Simulation summary

compound  symmetry  case  functional  remark  result
YTi₂Rh₃ intermetallic  P4/mmm  -  r2SCAN  -  directionally averaged bare plasma frequency 2.994 eV; in-plane Drude plasma frequency 3.546 eV; (ρλ)_avg over directions 19.04 10⁻¹⁶ Ω m²; basal-plane resistivity scaling figure of merit (ρ0λ) 13.95 10⁻¹⁶ Ω m²; c-axis resistivity–mean free path product 70.67 10⁻¹⁶ Ω m²
Nb₂PtAu intermetallic  P4/mmm  in the Nb₂PtNi lattice  PBEsol  -  directionally averaged bare plasma frequency 6.646 eV; in-plane Drude plasma frequency 7.036 eV; intraband plasma frequency ωp (E ∥ c) 5.790 eV; (ρλ)_avg over directions 7.758 10⁻¹⁶ Ω m²; basal-plane resistivity scaling figure of merit (ρ0λ) 6.914 10⁻¹⁶ Ω m²; c-axis resistivity–mean free path product 10.27 10⁻¹⁶ Ω m²
Sc3WO  Pm-3m  -  PBEsol  -  directionally averaged bare plasma frequency 3.905 eV; (ρλ)_avg over directions 15.17 10⁻¹⁶ Ω m²; Poisson's ratio νH in the Hill approximation 0.271; polycrystalline longitudinal sound velocity 5.766 km/s; transverse acoustic velocity vT in polycrystalline form 3.230 km/s; θD from elastic constants 424.4 K
Cu3Au-type Ni₃Sn  -  -  r2SCAN  doubtful: two programs disagree under PBEsol  directionally averaged bare plasma frequency 1.680 eV
SrRh₃Sn₂ intermetallic  P6mm  -  r2SCAN  -  directionally averaged bare plasma frequency 4.320 eV; in-plane Drude plasma frequency 2.591 eV; intraband plasma frequency ωp (E ∥ c) 6.524 eV; (ρλ)_avg over directions 18.25 10⁻¹⁶ Ω m²; basal-plane resistivity scaling figure of merit (ρ0λ) 36.28 10⁻¹⁶ Ω m²; c-axis resistivity–mean free path product 9.153 10⁻¹⁶ Ω m²
MgAl₅ intermetallic  P-62m  -  PBEsol  -  directionally averaged bare plasma frequency 10.70 eV; in-plane Drude plasma frequency 10.56 eV; intraband plasma frequency ωp (E ∥ c) 10.98 eV; (ρλ)_avg over directions 5.967 10⁻¹⁶ Ω m²; basal-plane resistivity scaling figure of merit (ρ0λ) 6.208 10⁻¹⁶ Ω m²; c-axis resistivity–mean free path product 5.538 10⁻¹⁶ Ω m²
ScNi4Zn  F-43m  -  PBEsol  -  directionally averaged bare plasma frequency 3.917 eV; (ρλ)_avg over directions 11.66 10⁻¹⁶ Ω m²; Poisson's ratio νH in the Hill approximation 0.303; polycrystalline longitudinal sound velocity 5.961 km/s; transverse acoustic velocity vT in polycrystalline form 3.166 km/s; θD from elastic constants 456.2 K
Al₂GaN₂P  P3m1  -  r2SCAN  doubtful  directionally averaged bare plasma frequency 1.567 eV; intraband plasma frequency ωp (E ∥ c) 1.147 eV; c-axis resistivity–mean free path product 243.4 10⁻¹⁶ Ω m²
LaNSi₂Ti₂  I4/mmm  -  r2SCAN  -  directionally averaged bare plasma frequency 3.189 eV; in-plane Drude plasma frequency 2.966 eV; intraband plasma frequency ωp (E ∥ c) 3.593 eV; (ρλ)_avg over directions 15.83 10⁻¹⁶ Ω m²; basal-plane resistivity scaling figure of merit (ρ0λ) 16.85 10⁻¹⁶ Ω m²; c-axis resistivity–mean free path product 14.12 10⁻¹⁶ Ω m²
YScAl4  F-43m  -  PBEsol  -  directionally averaged bare plasma frequency 3.651 eV; (ρλ)_avg over directions 15.82 10⁻¹⁶ Ω m²; Poisson's ratio νH in the Hill approximation 0.205; polycrystalline longitudinal sound velocity 7.000 km/s; transverse acoustic velocity vT in polycrystalline form 4.263 km/s; θD from elastic constants 527.0 K
ScRhNiCu  F-43m  -  PBEsol  -  directionally averaged bare plasma frequency 4.086 eV; (ρλ)_avg over directions 12.79 10⁻¹⁶ Ω m²; Poisson's ratio νH in the Hill approximation 0.383
barium copper phosphide BaCuP  P6₃/mmc  -  PBEsol  doubtful  directionally averaged bare plasma frequency 2.054 eV
Zr₂AuGa intermetallic  I4/mmm  -  PBEsol  doubtful  directionally averaged bare plasma frequency 5.415 eV; in-plane Drude plasma frequency 5.953 eV
Au₂Sn intermetallic  I4/mcm  -  PBEsol  -  directionally averaged bare plasma frequency 6.462 eV; in-plane Drude plasma frequency 5.478 eV; intraband plasma frequency ωp (E ∥ c) 8.079 eV; (ρλ)_avg over directions 12.11 10⁻¹⁶ Ω m²; basal-plane resistivity scaling figure of merit (ρ0λ) 15.16 10⁻¹⁶ Ω m²; c-axis resistivity–mean free path product 8.631 10⁻¹⁶ Ω m²
Zr₂AgAl intermetallic  Pmmm  -  r2SCAN  doubtful  directionally averaged bare plasma frequency 5.092 eV
lanthanum yttrium oxide La₃YO  Pm-3m  in the La₃InO lattice  PBEsol  -  directionally averaged bare plasma frequency 4.413 eV; (ρλ)_avg over directions 12.24 10⁻¹⁶ Ω m²
MgSn₂ intermetallic  P-62m  in the MgIn₂ lattice  PBEsol  -  directionally averaged bare plasma frequency 8.043 eV; in-plane Drude plasma frequency 8.059 eV; intraband plasma frequency ωp (E ∥ c) 8.012 eV; (ρλ)_avg over directions 8.299 10⁻¹⁶ Ω m²; basal-plane resistivity scaling figure of merit (ρ0λ) 8.621 10⁻¹⁶ Ω m²; c-axis resistivity–mean free path product 7.722 10⁻¹⁶ Ω m²
ScZrRuCu  F-43m  -  PBEsol  -  directionally averaged bare plasma frequency 4.552 eV; (ρλ)_avg over directions 10.64 10⁻¹⁶ Ω m²; Poisson's ratio νH in the Hill approximation 0.358; polycrystalline longitudinal sound velocity 5.235 km/s; transverse acoustic velocity vT in polycrystalline form 2.460 km/s; θD from elastic constants 323.4 K
Sc₃Ir₂Zn intermetallic  P4/mmm  -  r2SCAN  -  directionally averaged bare plasma frequency 3.769 eV; in-plane Drude plasma frequency 3.485 eV; intraband plasma frequency ωp (E ∥ c) 4.281 eV; (ρλ)_avg over directions 21.56 10⁻¹⁶ Ω m²; basal-plane resistivity scaling figure of merit (ρ0λ) 24.59 10⁻¹⁶ Ω m²; c-axis resistivity–mean free path product 17.30 10⁻¹⁶ Ω m²
aluminum silicide Al₃Si  Pm-3m  -  r2SCAN+D3(BJ)  -  directionally averaged bare plasma frequency 12.26 eV; (ρλ)_avg over directions 4.991 10⁻¹⁶ Ω m²
lanthanum indium nitride LaInN  P4/nmm  -  r2SCAN  -  directionally averaged bare plasma frequency 4.129 eV; in-plane Drude plasma frequency 5.013 eV; intraband plasma frequency ωp (E ∥ c) 0.946 eV; (ρλ)_avg over directions 17.25 10⁻¹⁶ Ω m²; basal-plane resistivity scaling figure of merit (ρ0λ) 12.12 10⁻¹⁶ Ω m²; c-axis resistivity–mean free path product 112.9 10⁻¹⁶ Ω m²
MgLaZn2Cd  I-4m2  -  PBEsol  -  directionally averaged bare plasma frequency 4.587 eV; in-plane Drude plasma frequency 4.950 eV; intraband plasma frequency ωp (E ∥ c) 3.760 eV; (ρλ)_avg over directions 11.75 10⁻¹⁶ Ω m²; basal-plane resistivity scaling figure of merit (ρ0λ) 10.33 10⁻¹⁶ Ω m²; c-axis resistivity–mean free path product 16.19 10⁻¹⁶ Ω m²
CaAlAg₄ intermetallic  F-43m  -  PBEsol  -  directionally averaged bare plasma frequency 5.215 eV; (ρλ)_avg over directions 12.06 10⁻¹⁶ Ω m²; Poisson's ratio νH in the Hill approximation 0.364; polycrystalline longitudinal sound velocity 4.074 km/s; transverse acoustic velocity vT in polycrystalline form 1.884 km/s; θD from elastic constants 235.8 K
ordered ScSi₁.₅Ge₀.₅  R-3m  in the Sc₂Al₃Ge lattice  PBEsol  -  directionally averaged bare plasma frequency 5.817 eV; in-plane Drude plasma frequency 5.830 eV; intraband plasma frequency ωp (E ∥ c) 5.789 eV; (ρλ)_avg over directions 7.161 10⁻¹⁶ Ω m²; basal-plane resistivity scaling figure of merit (ρ0λ) 7.220 10⁻¹⁶ Ω m²; c-axis resistivity–mean free path product 7.047 10⁻¹⁶ Ω m²